DFT results

Crystal  Case  Functional  Remark  Result
amorphous SiO2 after drying, with exposed, strained Si and a free OH coverage of 1.4 per nm²  reaction SiCl4 → SiCl3* + Cl*, lateral cell area 1.45 nm², under 10 Pa of gas  transition-state theory on r2SCAN+rVV10  this method missed its lab check on sticking probabilities; one patch of a glass that a learned potential made; the slab has a lower form; with estimated vibrations  log10 of the net rate per site in s⁻¹ at 150 °C, for this reaction in the absence of competing ones -6.2; log10 of the net rate per site in s⁻¹ at 250 °C, for this reaction in the absence of competing ones -5.0; log10 of the net rate per site in s⁻¹ at 350 °C, for this reaction in the absence of competing ones -4.2; log10 of the net rate per site in s⁻¹ at 450 °C, for this reaction in the absence of competing ones -3.6
bare W(110)  reaction MoF6 → MoF6* (between the inhibitors) at a full inhibitor layer of pyridine (bound by pyridine → C5H4N* + ½ H2; 4.7 per nm²), less one molecule per cell,, 1.48 nm² cell, gas at 10 Pa  transition-state theory on optB88-vdW//r2SCAN+rVV10  not checked against measurements; from a constrained structure, not a true saddle; other bonds change too; the adsorbed precursor is ionized, so this holds only at about one per cell; the inhibitors move aside, over an unknown barrier; the top may be a constrained point on the way into the layer; with estimated vibrations  log10 of the net rate per site in s⁻¹ at 250 °C, for this reaction in the absence of competing ones 4.2; log10 of the net rate per site in s⁻¹ at 400 °C, for this reaction in the absence of competing ones 4.0; log10 of the net rate per site in s⁻¹ at 550 °C, for this reaction in the absence of competing ones 3.1
amorphous Si3N4 with 4.3 NH2 and 4.3 NH per nm²  reaction C5H9O2* + H2 → tBuCOOH + H* at a full inhibitor layer of pivalic acid (bound by tBuCOOH + NH2* → C5H9O2* + NH3; 3.4 per nm²), 1.16 nm² cell, gas at 10 Pa  transition-state theory on rev-vdW-DF2//r2SCAN+rVV10  r2SCAN+rVV10 missed its lab check on layers' densities and losses; a higher saddle may lie on the way; its edge-sharing tetrahedra may be unusually reactive; one patch of a glass that a learned potential made; the loss may only thin the layer; the slab has a lower form  log10 of the net rate per site in s⁻¹ at 150 °C, for this reaction in the absence of competing ones -20.2; log10 of the net rate per site in s⁻¹ at 250 °C, for this reaction in the absence of competing ones -16.0; log10 of the net rate per site in s⁻¹ at 350 °C, for this reaction in the absence of competing ones -13.1; log10 of the net rate per site in s⁻¹ at 450 °C, for this reaction in the absence of competing ones -11.1